revTPSS gives InPt [P6$_3$/mmc, No. 194] a heat of formation of -0.43 eV/atom.
r2SCAN+rVV10 gives Na$_2$Te$_6$Th$_3$ [C2/m, No. 12] a V/N of 34.4 A^3/atom.